First-principles data

1. an adlayer of chd on Ru(0001), 1.59 nm² cell, chd: 1,3-cyclohexadiene: rev-vdW-DF2 WF at 0.6 per nm² 4.56 eV, average Bader charge per adsorbate at a coverage of 0.6 nm⁻² -0.28 e, WF at 1.3 per nm² 4.05 eV, average Bader charge per adsorbate at a coverage of 1.3 nm⁻² -0.35 e, WF at 1.9 per nm² 3.68 eV, average Bader charge per adsorbate at a coverage of 1.9 nm⁻² -0.41 e
2. 4-layer stack of BN in Ab Bc Cb Bc stacking, stacking sequence read from the bottom up, capital letters denote anions: r2SCAN+rVV10 (remark: not checked against measurements) CBM weight on layer 1 from the bottom 9 %, CBM weight on layer 2 from the bottom 34 %, CBM weight on layer 3 from the bottom 44 %, CBM weight on layer 4 from the bottom 13 %
3. monoclinic (P21/c) HfO2 with Al on 18.8% of the cation sites and compensating vacancies on 4.69% of the O sites, stress-free, one quasi-random Hf26Al6O61 cell: HSE06 tr(ε^S)/3 (static, relative) 16.2, lowest eigenvalue of the clamped static dielectric tensor 14.6, intermediate principal static κ at fixed strain 16.8, largest eigenvalue of the static dielectric tensor at fixed strain 17.1
4. isolated neutral Zn–Rh atom pair, vs. Ecm, classical scattering on the repulsive part of V(r), lowest state found: scalar-relativistic CCSD(T) (remark: not checked against measurements; less sure, as one determinant describes the pair poorly) cross section for momentum transfer at an energy of 100 eV 4.16 Å², cross section for momentum transfer at an energy of 300 eV 2.61 Å², cross section for momentum transfer at an energy of 1000 eV 1.43 Å²
5. pristine W(110), reaction Mo(MeCp)(CO)2(NO) → O* + C8H7MoNO2* (Mo(MeCp)(CO)2(NO) = dicarbonyl(methylcyclopentadienyl)(nitrosyl)molybdenum) at a full inhibitor layer of bis(dimethylamino)dimethylsilane (bound by SiMe2(NMe2)2 → SiC4H12N* + C2H6N*; 1.3 per nm²), 1.48 nm² supercell, gas pressure 10 Pa: transition-state theory on r2SCAN+rVV10 (remark: not checked against measurements; a spectator ligand has slipped on or left its metal; an unconfirmed saddle; the inhibitors move aside, over an unknown barrier; with estimated vibrations) lg(r_net / s⁻¹) per site, competing pathways excluded, T = 150 °C 3.6, lg(r_net / s⁻¹) per site, competing pathways excluded, T = 250 °C 2.0, lg(r_net / s⁻¹) per site, competing pathways excluded, T = 350 °C 0.9
6. GaN (wurtzite), Sc content 41.7% of cation sites, (0001) film, +1% biaxial strain, one Ga₂₈Sc₂₀N₄₈ SQS: LDA (remark: not checked against measurements) lattice parameter a 3.336 Å, cell parameter c 5.049 Å
7. amorphous HfO2 with 6.7 OH per nm², reaction MoO2Cl2 → MoO2Cl* + Cl* at a full inhibitor layer of 3-hexyne (bound by hexyne + H* → C6H11*; 2.5 per nm²), 1.19 nm² cell: r2SCAN+rVV10 (remark: not checked against measurements; one patch of a glass that a learned potential made) E(adsorbed products) − E(separated reactants) -0.87 eV
8. an adlayer of atomic Zr on Si-terminated ZrSi2(021) (axes c < a < b), 0.92 nm² cell: rev-vdW-DF2 (remark: the surface itself rearranges; at best metastable in rev-vdW-DF2; may be far too high, as forms that rebuild the surface were set aside) WF at 13.1 per nm² 3.67 eV, average Bader charge per adsorbate at a coverage of 13.1 nm⁻² 0.41 e
9. C (space group Fd-3m), Be on C's site, in its lowest form at each charge: r2SCAN lowest eigenvalue of the elastic dipole tensor in charge state -1, with the Fermi level at the VBM (positive for lattice expansion) 6.6 eV, elastic dipole P_mid (intermediate eigenvalue, positive for outward expansion of the crystal), charge -1, EF = VBM 14.1 eV, maximum eigenvalue of the elastic dipole tensor Pij for q = -1 and EF = E_VBM (positive = expansive) 14.1 eV
10. C dangling bond (three Si back bonds) near the interface of SiO₂ with the polar faces of 4H-SiC, 0.8 Å into the 4H-SiC from interface 2, the C face, (000-1), of 4H-SiC against SiO2, total charge +1, reaction: C-H → bare C + H in a nearby bond: r2SCAN (remark: one path at one site in one model; the bonds that change differ from those named; only H's modes are counted; the same calculation in HSE06 missed its lab check) ZPE(TS) − ZPE(initial state), H isotope -0.145 eV, zero-point correction to the forward migration or reaction barrier for ²H -0.103 eV, zero-point energy correction to the reverse barrier for hydrogen -0.135 eV, zero-point energy correction to the reverse barrier for deuterium -0.096 eV, ΔZPE of reaction for H -0.010 eV, zero-point energy contribution to ΔE of reaction, with deuterium -0.007 eV
11. CH₂CNC* → CH₂C* + CN* on Al-terminated RuAl(100): rev-vdW-DF2 r(N···C) of the scissile bond in the transition structure 1.90 Å, transition-state imaginary-mode wavenumber with immobile slab atoms, sign dropped 339 1/cm, q_ads(TS), net Bader charge -3.08 e, E_ZPE(TS) − E_ZPE(IS) -0.10 eV
12. hydrogenated amorphous silicon carbonitride (a-SiCN:H, 39 at.% H, Si₃₆N₂₂C₂₈H₅₄ cell), reaction Si-CH3 + NH3 → Si-NH2 + CH4 of one molecule with one Si-CH3 bond, at a typical Si–C linkage of 1.87 Å, target Si bonded to 2 N and 2 C, leaving C to 3 H and 1 Si, with Si–C–X angles of 107°, 111° and 115°: PBE0-D3(BJ) on r2SCAN+rVV10 geometries (remark: the same calculation in r2SCAN+rVV10 missed its lab check on reaction energies; the glass is a bond-switching model) ΔE_rxn (vs. free molecule + empty glass, by-product removed to the gas phase, negative = favourable) -0.65 eV
13. wurtzite AlN with Mg on 8.33% of the cation sites and O on 8.33% of the anion sites, stress-free, one quasi-random Al44Mg4N44O4 cell, single domain: r2SCAN+rVV10 (remark: this method missed its lab check) piezoelectric charge constant d33 6.2 pm/V, piezoelectric charge constant d31 -2.5 pm/V, piezoelectric charge constant d15 -2.9 pm/V, d33,f (clamped film, along c) 4.60 pm/V
14. α-Al₂O₃, substitutional P on the Al site (P_Al), charge state -2, P relaxed off-center: HSE06 length of each of the 3 shortest P–O contacts, counting neighbors of P and of its unrelaxed position 1.92 Å, longitudinal force constant between P and each of the 3 nearest O atoms neighboring it or its starting site 2.3 eV/Å², P–O distance (4th to 6th nearest O among the neighbors of P and of its initial site) 2.79 Å, P–O bond-stretching force constant (4th to 6th closest O atoms among the neighbours of P and of its original site) 1.4 eV/Å²
15. wurtzite GaN (space group P63mc), Er on Ga's site, neutral, 1e20 defects/cm³: HSE06 (partly with r2SCAN force constants) + T-matrix and Boltzmann transport (remark: the same calculation in r2SCAN missed its lab check; from a small supercell, whose images affect the defect strongly) 300 K lattice thermal conductivity k⊥c 102 W/(m·K), lattice contribution to the thermal conductivity in the c direction at 300 K 96.4 W/(m·K)
16. single Pd adatom on a free-standing pristine 1T-HfS₂ monolayer: rev-vdW-DF2 on r2SCAN+rVV10 geometries (remark: the same calculation in r2SCAN+rVV10 missed its lab check; may not be converged) ΔETS for atom permeation, referenced to the gas-phase atom -0.80 eV
17. hexagonal Ti (space group P6₃/mmc), Mg on Ti's site at the prismatic ⟨a⟩ edge dislocation, b = 1/3⟨11-20⟩, ξ ∥ [0001], gliding on (11̄00), periodic images of the defect 9.2 Å apart along the line: RPBE on PBEsol geometries (remark: the same calculation in r2SCAN missed its lab check in other metals) binding energy to the dislocation (positive = attractive) 0.25 eV
18. orthorhombic SrAg₂ (space group Imma), r2SCAN-relaxed structure, a < b < c: PBEsol ballistic conductance per unit area across the (001) plane 0.408 ×10¹⁵ S/m², ballistic conductance per unit area across the (100) plane 0.435 ×10¹⁵ S/m², ballistic conductance per unit area across the (010) plane 0.347 ×10¹⁵ S/m², ballistic conductance per unit area across the (110) plane 0.442 ×10¹⁵ S/m², ballistic conductance per unit area across the (101) plane 0.437 ×10¹⁵ S/m², ballistic conductance per unit area across the (011) plane 0.382 ×10¹⁵ S/m²
19. hexagonal MoP (space group P6̄m2), free-standing 0.48 nm diameter [0001] nanowire, periodic Mo₂P₂ cell of 4 atoms, current parallel to the wire, at 300 K: PBEsol + non-self-consistent spin-orbit coupling on rescaled r2SCAN geometries (remark: not checked against measurements; partly reconstructed from the ideal cut) ballistic conductance G with a rigid -0.2 eV shift of the Fermi level 1.82 G₀, ballistic conductance G with a rigid -0.1 eV shift of the Fermi level 0.122 G₀, ballistic conductance G with a rigid +0.1 eV shift of the Fermi level 0.0569 G₀, ballistic conductance G with a rigid +0.2 eV shift of the Fermi level 0.960 G₀
20. gas-phase reaction SiMe2(OMe)2 + NH3 → SiMe2(NH2)(OMe) + MeOH: transition-state theory on r2SCAN-D4//PBE0-D3(BJ) (remark: not checked against measurements; the barrier from the reactants' complex may be much higher) log10 of the effective first-order rate constant in s⁻¹ for 100 Pa of coreactant at 200 °C -11.4, log10 of the effective first-order rate constant in s⁻¹ for 100 Pa of coreactant at 300 °C -9.0, log10 of the effective first-order rate constant in s⁻¹ for 100 Pa of coreactant at 400 °C -7.3
21. intermediate in the aqueous oxidation of the Si-Ge bond of SiH2(OH)-GeH3 (a cluster model of SiGe) by HO2⁻, 3 further explicit waters, etchant at 1 mol/L, multistep oxidation; at this point: adduct: ωB97M-V/SMD//B3LYP-D4 Wiberg bond order between the central Si and the leaving Ge 0.90, IAO-derived charge of the silicon center 0.93 e, leaving-germanium IAO charge 0.10 e
22. H-covered Ge(110) with one adatom bound to each topmost Ge, etch step (*Ge)(*GeH)2GeH + H(g) → (*GeH)2GeH2 + *Ge• (H• breaking the Ge-Ge back bond), simulation cell of 1.36 nm²: r2SCAN+rVV10 (remark: this method missed its lab check on barriers; no saddle was found; semilocal DFT tends to lower or remove radicals' barriers) activation barrier with respect to the path's initial configuration 0.00 eV
23. SiOCH model surface of methylated a-SiO₂ (2.8 Si-CH₃/nm², 1.4 OH/nm²), reaction C4H10O3P* + H2 → BuPO3H2 + H* at a full inhibitor layer of butylphosphonic acid (bound by BuPO3H2 + OH* → PC4H10O3* + H2O; 0.7 per nm²), A = 1.45 nm² per cell: HSE06-D3(BJ)//r2SCAN+rVV10 (remark: r2SCAN+rVV10 missed its lab check on layers' densities and losses; one patch of a glass that a learned potential made; the slab may have a lower form) activation barrier relative to the adsorbed state 1.68 eV, apparent activation energy relative to the separated reactants 1.57 eV, E(adsorbed products) − E(separated reactants) 0.91 eV, ΔEr for non-interacting reactants going to non-interacting products 1.64 eV, gaseous product desorption energy 0.73 eV
24. orthorhombic Ni₅Al₃ (space group Cmmm), antisite disorder, long-range atomic order 0.76, ordered limit 1, random limit 0: PBEsol (remark: a cell changed shape, which a film might not allow) d_min(Al–Al) 2.47 Å, closest Al···Ni contact 2.29 Å, d_min(Ni–Ni) 2.38 Å
25. tetragonal BaRhGe₃ (space group I4mm), r2SCAN lattice parameters and atomic positions: HSE06 + Boltzmann transport with a constant relaxation time (remark: the same calculation in r2SCAN missed its lab check on Hall coefficients for a constant mean free path; a component's sign depends on the scattering that is assumed) ordinary RH (B ∥ a, B → 0, 295 K) 2.67 ×10⁻¹⁰ m³/C, ordinary Hall coefficient R0 in the low-field limit (T = 295 K, H ∥ c, negative for electrons) 2.39 ×10⁻¹⁰ m³/C, 295 K ordinary Hall coeff. (low field, avg. over directions, − for electrons, + for holes) 2.58 ×10⁻¹⁰ m³/C
26. Si(100)(2×1)-H, one H atop each dimer atom, etch step H2O2(g) → H2O (near the surface, with no covalent bond to it) + O (on the site's own Si and its neighbour Si), with the surface's Si-Si (the named bond) parted (the first reaction of H2O2 near the Si-Si dimer bond of (*O)(*Si)(*SiH)SiH; O inserted in one of its back bonds), surface area of 1.18 nm² per cell: r2SCAN+rVV10 (remark: this method missed its lab check on barriers; another bond may react more easily) Ea from the adsorbed state 0.52 eV, ETS relative to the separated reactants 0.15 eV, energy barrier for the back reaction 5.97 eV, highest overall barrier between any state and a later state on the energy profile 0.52 eV
27. gas-phase dissociative attachment (e + RuCl(CO) → CO + RuCl⁻): ωB97M-V//ωB97X-D3(BJ) (remark: not checked against measurements; a ground state's spin is unsure) thermochemical threshold at 0 K 0.30 eV
28. aqueous conversion of [MoO2(C3H5O3)(OH)(H2O)] (distorted octahedral, singlet, ligand bound by 1 alcohol O and 1 carboxyl O, protonated at carboxyl O) to [MoO2(C3H5O3)(OH)] (trigonal bipyramidal, singlet, ligand bound by 1 alcohol O and 1 carboxyl O, protonated at carboxyl O), balanced by liquid water; ligand, in any protonation state: L-lactate: ωB97M-V/SMD//B3LYP-D4 with no outer waters (remark: not checked against measurements) standard Gibbs energy change (ΔG°, 25 °C) -2.8 kJ mol⁻¹
29. tetragonal Al₃V (space group I4/mmm), jump of one host Al atom into a neighboring Al vacancy, 2.65 Å hop from the Al 4d site to a symmetry-equivalent site, Δr = (-0.5, 0.5, 0) in fractional coordinates, D022 phase: RPBE + a wind-force scattering model (remark: the same calculation in r2SCAN missed its lab check; the scattering model may not suit this case; may be far off, as the crystal has few carriers; its sign is often wrong in transition metals) electromigration wind-force coefficient K, Z*_wind × ρ, with j parallel to the jump vector (negative = force in the direction of electron flow) -122 micro-ohm cm
30. Zn and Hf co-doped wurtzite GaN (16.7% and 16.7% of cation sites, respectively), (0001) film, +2% biaxial strain, one Ga₃₂Zn₈Hf₈N₄₈ SQS: LDA (remark: not checked against measurements) lattice parameter a 3.294 Å, cell parameter c 5.078 Å
31. an adlayer of IrCp on Ir(111), 1.61 nm² cell: optB88-vdW//rev-vdW-DF2 (remark: not checked against measurements; at best metastable in rev-vdW-DF2; a forced packing, past saturation; lies above a mixture of thinner and denser layers in rev-vdW-DF2) mean reaction energy per adsorbate for forming the adlayer from Ir(s), CH₄(g) and H₂(g), at 5.0 nm⁻² 5.82 eV
32. gaseous GeH2(NH3), name: amminedihydridogermanium: binary-encounter-Bethe (BEB) theory on Hartree-Fock orbitals with an ωB97M-V threshold (remark: not checked against measurements) 8 eV total electron ionisation (EI) cross-section 0.0326 Å², 10 eV total electron ionisation (EI) cross-section 0.823 Å², 12 eV total electron ionisation (EI) cross-section 1.72 Å², 15 eV total electron ionisation (EI) cross-section 3.05 Å², 20 eV total electron ionisation (EI) cross-section 4.77 Å², 30 eV total electron ionisation (EI) cross-section 7.02 Å²